First-principles data

## hexagonal boron nitride, C_{N}-Be_{B} associate
PBE0 results
association energy for Be_{B}^{×} + C_{N}^{•} ⇌ (Be_{B}–C_{N})^{•} (positive means attraction): 0.64 eV
association energy for Be_{B}^{×} + C_{N}^{×} ⇌ (Be_{B}–C_{N})^{×} (positive means attraction): 0.42 eV
association energy for Be_{B}′ + C_{N}^{×} ⇌ (Be_{B}–C_{N})′ (positive means attraction): -0.78 eV
association energy for Be_{B}′ + C_{N}′ ⇌ (Be_{B}–C_{N})′′ (positive means attraction): -1.84 eV

## stannite copper cadmium tin selenide, V_{Sn}, under the most favorable growth conditions for the defect
r²SCAN with HSE06 band edges results
ΔH_f (E_F = E_VBM + E_g/2): 2.85 eV